DFT results

crystal & symmetry & theory & solid's zero-point energy above the free molecule's [kJ/mol] & entropy of sublimation at 150 K and 1 bar [J/(K mol)] \\
\hline
cubic SiF4 & I-43m, #217 & PBE+D3 & 1.9 & 148 \\